Computed values

When the aqueous cleavage of the Si-N bond of SiF3-N(SiH3)2 (a cluster model of silicon nitride) by HF (4 further explicit waters, etchant at 1 mol/L, associative path) is calculated with ωB97M-V/SMD//B3LYP-D4 (remark: this method missed its lab check), the Gibbs free energy of the fourth transition state (Si-N bond cleavage) relative to the separated reactants at 25 °C is -18.7 kJ/mol and the free energy of the product complex with respect to the isolated reactants at 25 °C is -29.2 kJ/mol.
When the first-formed intermediate en route to Si-N bond rupture when HF attacks SiF$_{3}$-NHSiH$_{3}$ (a cluster representing silicon nitride) in water (6 further explicit waters, etchant at 1 mol/L, associative path; at this point: adduct) is calculated with B3LYP-D4/C-PCM, the length of the Si–N bond to the leaving group is 1.707 Å.
When a Ga atom (bonded to 5 O; 3.84 Å from the defect) at interstitial H (charge +1; as a hydroxyl; nearest metals Ga at 2.4 Å, Ga at 2.7 Å, Ga at 2.7 Å, Ga at 3.4 Å and In at 3.5 Å) in amorphous In-Ga-Zn-O (In:Ga:Zn = 2:3:1) is calculated with r²SCAN (remark: not checked against measurements; a learned potential made the glass; without the cell's charged background, about 0.2 eV higher per unit of positive charge; with the core hole its sign may differ), the initial-state gallium 1s core-electron binding energy minus its mean value in the film without defects is -0.39 eV and the initial-state contribution to the Ga 1s binding energy shift, referenced to the same atom with no defect present is 0.01 eV.
When an O atom (bonded to 2 In and 2 Zn; 2.59 Å from the defect) at an O vacancy (charge +2; the missing O was bonded to 4 In; nearest metals In at 2.3 Å, In at 2.7 Å, In at 2.7 Å, In at 2.8 Å and In at 3.4 Å) in amorphous In-Zn oxide (In:Zn = 5:1) is calculated with HSE06 on r²SCAN geometries (remark: such values missed their lab check; a learned potential made the glass), the ¹⁷O QCC (C_Q) is -1.81 MHz.
When the gas-phase abstraction Cu(P(CH3)3)(acac) + H → Cu(P(CH2)(CH3)2)(acac) + H2 (acac: acetylacetonate) is calculated with transition-state theory with Eckart tunneling on PBE0-D3(BJ)//ωB97X-D3(BJ) (remark: not checked against measurements), the common logarithm of the high-pressure limiting rate coefficient in cm³ molecule⁻¹ s⁻¹ at 100 °C is -13.2, the common logarithm of the high-pressure limiting rate coefficient in cm³ molecule⁻¹ s⁻¹ at 200 °C is -12.7, the common logarithm of the high-pressure limiting rate coefficient in cm³ molecule⁻¹ s⁻¹ at 300 °C is -12.3 and the common logarithm of the high-pressure limiting rate coefficient in cm³ molecule⁻¹ s⁻¹ at 400 °C is -12.0.
We ran r²SCAN+rVV10 on w-AlN:Fe with Fe at 25% of cation sites (zero pressure, one Al$_{36}$Fe$_{12}$N$_{48}$ SQS) (remark: the gap is narrow, which makes responses unsure; an electronic state is unsure) and found that its average Z*$_{Born}$(Al) for directions perpendicular to c is 2.66 e, its mean Z*$_{33}$ of Al (3 ∥ c) is 2.79 e, its average Z*$_{Born}$(Fe) for directions perpendicular to c is 2.32 e, its mean Z*$_{33}$ of Fe (3 ∥ c) is 2.63 e, its average Z*$_{Born}$(N) for directions perpendicular to c is -2.58 e and its mean Z*$_{33}$ of N (3 ∥ c) is -2.75 e.
We ran r²SCAN + harmonic transition-state theory on Br$_\text{i}$ diffusion in ruthenium aluminide (Pm-3m) (remark: not checked against measurements; the small cell strains the interstitial, raising its energy; the small cell strains the saddle, raising its energy; most of the impurity would be trapped at vacancies, so a measured diffusivity would be lower) and found that its common logarithm of the diffusion constant in m² s⁻¹ at 100 °C is -17.2, its common logarithm of the diffusion constant in m² s⁻¹ at 400 °C is -12.3, its common logarithm of the diffusion constant in m² s⁻¹ at 800 °C is -10.1, its apparent activation energy of the diffusion coefficient at 400 °C is 0.80 eV and its log10 of the diffusion pre-exponential factor D$_{0}$ (m²/s) at 400 °C is -6.3.
We ran r²SCAN on a near-interface N dangling bond back-bonded to two Si for Si$_{3}$N$_{4}$ on polar Al$_{0.25}$Ga$_{0.75}$N faces (2.4 Å into the amorphous Si3N4 from interface 2, the N face, (000-1), of Al0.25Ga0.75N against Si3N4, total charge 0, reaction: N-H + H′2 → N-H′ + HH′) (remark: one path at one site in one model; an end point may not be fully relaxed; more than one step, with one saddle converged; the path dips below its end; only H's modes are counted; not checked against measurements) and found that its ΔZPE of the forward barrier for H is -0.025 eV, its ZPE correction to the forward barrier (D) is -0.018 eV, its ZPE correction to the reverse activation energy (H) is -0.025 eV, its zero-point contribution to the barrier of the back reaction with deuterium is -0.018 eV, its ZPE correction to ΔE$_{rxn}$ with ordinary hydrogen (protium) is 0.000 eV and its ZPE correction to the reaction energy (D) is 0.000 eV.
When In$_\text{Ni}$ in trinickel silicide (Pm-3m) (chemical-potential range limited by precipitation of the pure elements or by vacancies forming spontaneously, without other compounds as competing phases) is calculated with optB86b-vdW on r²SCAN geometries (remark: not checked against measurements), the In impurity formation energy in the Ni-rich limit, referenced to bulk In is 1.86 eV and the In impurity formation energy in the Si-rich limit, referenced to bulk In is 1.26 eV.
When a Zn atom (bonded to 5 O; to 4 O without the defect; 2.65 Å from the defect) at interstitial H (charge -1; as a hydroxyl; nearest metals Ga at 2.3 Å, Zn at 2.6 Å, Zn at 2.7 Å, Ga at 2.7 Å and Ga at 3.4 Å) in amorphous Ga-Zn-O with Ga:Zn = 1:5 is calculated with HSE06 on r²SCAN geometries (remark: such values missed their lab check; a learned potential made the glass; metals trap two of the electrons, and in HSE06 such forms are almost never as stable as charge +1), the ⁶⁷Zn quadrupole coupling constant (C_Q) is -15.6 MHz.
When SiHBr$_{3}$ adsorbed on the (110) facet of Mo$_{5}$Si$_{3}$ with Si as the terminating layer is calculated with RPBE//rev-vdW-DF2 (remark: the same calculation in rev-vdW-DF2 missed its lab check), the adsorption energy (negative values indicate binding) is 0.35 eV and the reaction energy to form it from the gases HBr, SiH$_{4}$ and H$_{2}$ is -1.70 eV.
When an O atom (bonded to 1 In and 2 Ga; 3.19 Å from the defect) at an O vacancy (charge 0; the missing O was bonded to 2 In and 1 Zn; nearest metals In at 1.8 Å, Zn at 2.0 Å, In at 2.1 Å, In at 3.5 Å and Ga at 3.5 Å) in amorphous In-Ga-Zn-O (In:Ga:Zn = 4:2:3) is calculated with r²SCAN (remark: not checked against measurements; a learned potential made the glass; with the core hole its sign may differ), the initial-state oxygen 1s core-electron binding energy minus its mean value in the film without defects is -0.29 eV and the initial-state contribution to the O 1s binding energy shift, referenced to the same atom with no defect present is -0.11 eV.
When Mg/Nb co-substituted Pca2₁ ZrO$_{2}$ (Mg on 3.12% of cation sites, Nb on 6.25% of cation sites) (fully relaxed at zero stress, one Zr$_{29}$Nb$_{2}$MgO$_{64}$ special quasirandom structure, uniform switching path that exchanges the polar and spacer layers) is calculated with HSE06 on r²SCAN+rVV10 geometries (remark: the band's highest image may be no saddle; another path to the same state is lower), the computed E$_{g}$ (at the transition state) is 5.19 eV.
When an O atom (bonded to 2 In and 1 Zn; to 1 In, 1 Ga and 1 Zn without the defect; 2.05 Å from the defect) at an O vacancy with one H 3.2 Å away (charge -1; as H on metal; the missing O was bonded to 1 In, 1 Ga and 1 Zn; the metals nearest to the vacant site are In at 1.7 Å, In at 2.0 Å, In at 2.3 Å, Zn at 2.3 Å and Zn at 3.7 Å) in amorphous In-Ga-Zn-O (In:Ga:Zn = 5:1:6) is calculated with HSE06 on r²SCAN geometries (remark: such values missed their lab check; a learned potential made the glass; the structure isn't a minimum in HSE06; metals trap two of the electrons, and in HSE06 such forms are almost never as stable as charge +1), the ¹⁷O QCC (C_Q) is 3.96 MHz.
We ran rev-vdW-DF2 on r²SCAN+rVV10 geometries on one H2O molecule in a-La$_{2}$Si$_{2}$O$_{7}$ (most stable site in a single supercell, center 2.14 Å from the nearest unperturbed host atom, shortest guest–host distance d(H–O) = 1.52 Å) (remark: not checked against measurements; a learned potential made the glass; bonds of the glass change; for the intact gas, which may also react with the glass; a lower site may be missing) and found that its insertion energy (from the gas phase, negative when bound) is -0.77 eV.
When F-43m ZnTe with [Cu_Zn] = 1.1×10²¹ cm⁻³ (6.25% of Zn sites) (periodically arranged neutral impurities, cell dimensions from r2SCAN+rVV10 for the undoped crystal, no spin-orbit interaction) is calculated with LAK on r²SCAN geometries (remark: not checked against measurements), the number of free holes per dopant atom is 1.
We ran r²SCAN on HSE06 geometries on the (O$_\text{P}$ + Cd$_\text{Ga}$) complex in zinc blende gallium phosphide (charge -1, spin 1/2, about C3v symmetry, nucleus: P with 4 Ga at 2.36 to 2.40 Å, 2.4 Å from the atom with the most spin, mean of 6 alike) (remark: this charge is never the stable one; probably depends on the cell's size; the isotropic part lacks core polarization) and found that its ³¹P isotropic hyperfine interaction a$_{iso}$ is 56.1 MHz and its ³¹P dipolar HFC A$_{dip}$ (A∥ = A$_{iso}$ + 2A_dip) is 4.55 MHz.
We ran PBEsol on r²SCAN geometries on interstitial Zn in NbSi2 (P6222) (remark: not checked against measurements) and found that its solution energy of Zn relative to bulk Zn is 3.34 eV.
When a Zn atom (bonded to 4 O; 3.98 Å from the defect) at interstitial H (charge -1; as H on metal; nearest metals Zn at 1.6 Å, Zn at 1.7 Å, In at 2.8 Å, Zn at 2.8 Å and Zn at 3.3 Å) in amorphous In-Zn-O with In:Zn = 1:2 is calculated with r²SCAN (remark: such values missed their lab check; a learned potential made the glass; usually not the lowest form at this charge), the ⁶⁷Zn quadrupole coupling constant (C_Q) is -10.1 MHz and the quadrupolar asymmetry parameter η$_{Q}$ is 0.78.
We ran r²SCAN with semicore states on a Ga atom (bonded to 5 O at 1.88 to 1.96 Å) in amorphous Ga-Zn-O with Ga:Zn = 2:1 (undefected host, quenched structure no. 8) (remark: such values missed their lab check; a learned potential made the glass) and found that its ⁷¹Ga C_Q is -18.0 MHz.
When a Zn atom (with a share of the trapped electrons; neighbours O at 1.90, 2.10 and 2.15 Å; nearest metal Zn at 2.37 Å; 1.97 Å from the defect) at an O vacancy holding one H (charge -1; as H on metal; the missing O was bonded to 4 Zn; nearest metals Zn at 1.8 Å, Zn at 1.8 Å, Zn at 2.0 Å, Zn at 2.2 Å and Ga at 3.1 Å) in amorphous Ga-Zn-O with Ga:Zn = 1:2 is calculated with LAK ΔSCF on r²SCAN geometries (remark: not checked against measurements; a learned potential made the glass; it may ionize in a larger cell; metals trap two of the electrons, and in HSE06 such forms are almost never as stable as charge +1; without the cell's charged background, about 0.2 eV higher per unit of positive charge), the Zn 2p core-level shift (CLS) from the mean Zn binding energy in the pristine film is -0.50 eV.
When C$_\text{O}$ in baddeleyite (zirconia) (3-fold Zr-coordinated O site, mean distance 2.09 Å, total magnetic moment 2 μB for q = +2 and 1 μB for q = +1, metastable configuration for q = +2) is calculated with HISS (remark: one charge is never the lowest (negative U); such values missed their lab check), the energy released on relaxing charge state +2 from the equilibrium geometry of charge state +1 to its own is 1.08 eV, the S (q = +2, from the q = +1 geometry) is 24, the ħΩ (charge +2, +2/+1 configuration coordinate) is 39 meV, the energy released on relaxing charge state +1 from the equilibrium geometry of charge state +2 to its own is 1.04 eV, the S (q = +1, from the q = +2 geometry) is 23 and the ħΩ (charge +1, +2/+1 configuration coordinate) is 39 meV.
We ran r²SCAN+rVV10 on trisilylamine adsorbed on chlorinated rutile TiO2(110), with 2.6 terminal Cl and 2.6 bridging Cl per nm² (coverage 0.87 per nm², intact) (remark: at best metastable, as a reacted form is lower in r2SCAN+rVV10) and found that its min. d(H–Ti), adsorbate H to surface Ti is 2.15 Å, its largest Si-H bond length change, adsorbed minus free molecule is 0.027 Å and its largest Si-N bond length change, adsorbed minus free molecule is 0.018 Å.
We ran HSE on the (Zn$_\text{Al}$ + Ca$_\text{Al}$) complex in 2H-aluminum nitride (charge -1, spin 1/2, about Cs symmetry, nucleus: N with 4 Al at 1.86 to 1.91 Å, 2.79 Å from the atom with the most spin, mean of 2 alike) and found that its smallest-magnitude principal value of the ¹⁴N hyperfine tensor is 0.96 MHz, its nitrogen-14 hyperfine interaction tensor eigenvalue with the middle absolute value is 0.97 MHz, its principal ¹⁴N hyperfine coupling constant of largest magnitude is 8.12 MHz and its core spin-polarisation contribution to the ¹⁴N Fermi contact term is -2.21 MHz.
When an In atom (bonded to 5 O and 1 H; to 6 O without the defect; 1.92 Å from the defect) at an O vacancy holding one H (charge +1; as H on metal; the missing O was bonded to 4 In; nearest metals In at 2.0 Å, In at 2.1 Å, In at 2.2 Å, In at 2.9 Å and In at 3.5 Å) in amorphous In$_{2}$O$_{3}$ is calculated with LAK on r²SCAN geometries (remark: such values missed their lab check, which had only other elements; a learned potential made the glass), the ¹¹⁵In NMR quadrupolar coupling parameter C_Q is -92 MHz.
We ran GGA-PBEsol on Hf on Ag's site at the 1/2⟨110⟩ edge dislocation in Ag (Fm-3m) (Burgers vector 1/2⟨110⟩, line along ⟨112⟩, glide plane (111), one defect per 9.9 Å of line) and found that its shortest interatomic distance to Hf in the bulk crystal is 2.88 Å and its Löwdin charge of Hf in the bulk is -0.29 e.
When HfS2 (P-3m1) with As on 1.04% of the S sites (3.1×10²⁰ cm⁻³) (bulk layered crystal, periodic array of neutral dopants, at the undoped r2SCAN+rVV10 lattice, no spin-orbit coupling) is calculated with r²SCAN on r²SCAN+rVV10 geometries (remark: not checked against measurements; the valence band edge is ill-defined), the computed mean energy of the lowest minority-spin As p level in the gap (above the valence band edge) is 0.090 eV, the computed bottom of the lowest minority-spin As p level in the gap (above the valence band edge) is 0.00 eV, the computed top of the lowest minority-spin As p level in the gap (above the valence band edge) is 0.14 eV, the filling of the lowest minority-spin As p level in the gap is 100 % and the share on As of the lowest minority-spin As p level in the gap is 27 %.
When gaseous Co(CO)2(thf) (name: dicarbonyl(tetrahydrofuran)cobalt) is calculated with ωB97M-V//ωB97X-D3(BJ) (remark: not checked against measurements), the ionization energy (adiabatic) is 5.45 eV.
We ran ωB97M-V/C-PCM//B3LYP-D4 on the aqueous cleavage of the Si-O bond of Si(CH3)(OH)2-OSiH3 (a cluster model of a low-k organosilicate) by H3PO4 (6 further explicit waters, etchant at 1 mol/L, associative path) (remark: this method missed its lab check) and found that its Gibbs free energy of the reactant complex relative to the separated reactants at 25 °C is 14.4 kJ/mol, its G(TS1) − ΣG(isolated reactants) at 25 °C (Si–O bond formation and 2 H transfers) is 76.2 kJ/mol, its G$_{rel}$(TS2) at 25 °C (Si–O bond rupture, isolated reactants = 0) is 73.9 kJ/mol and its free energy of the product complex with respect to the isolated reactants at 25 °C is 31.5 kJ/mol.
When an O atom (bonded to 1 In and 2 Ga; 3.31 Å from the defect) at an O vacancy (charge +2; the missing O was bonded to 2 In and 1 Ga; nearest metals In at 2.3 Å, In at 2.4 Å, Ga at 3.3 Å, In at 3.4 Å and In at 3.6 Å) in amorphous In-Ga-O with In:Ga = 1:1 is calculated with r²SCAN (remark: not checked against measurements; a learned potential made the glass; without the cell's charged background, about 0.2 eV higher per unit of positive charge; with the core hole its sign may differ), the initial-state oxygen 1s core-electron binding energy minus its mean value in the film without defects is 0.18 eV and the initial-state contribution to the O 1s binding energy shift, referenced to the same atom with no defect present is 0.23 eV.
We ran HSE on Al on B's site in h-BN (P63/mmc) (at the measured lattice, charge -1, spin 1/2, about Cs symmetry, nucleus: N with 3 B at 1.43 to 1.49 Å, 1.49 Å from the atom with the most spin, mean of 2 alike) (remark: this charge is never the stable one) and found that its smallest-magnitude principal value of the ¹⁴N hyperfine tensor is 7.73 MHz, its nitrogen-14 hyperfine interaction tensor eigenvalue with the middle absolute value is 8.00 MHz, its principal ¹⁴N hyperfine coupling constant of largest magnitude is 14.2 MHz and its core spin-polarisation contribution to the ¹⁴N Fermi contact term is -1.59 MHz.
When an In atom (bonded to 5 O at 2.06 to 2.23 Å) in amorphous In-Zn-O with In:Zn = 2:1 (undefected host, quenched structure no. 7) is calculated with r²SCAN with semicore states (remark: such values missed their lab check, which had only other elements; a learned potential made the glass), the ¹¹⁵In NMR quadrupolar coupling parameter C_Q is -272 MHz.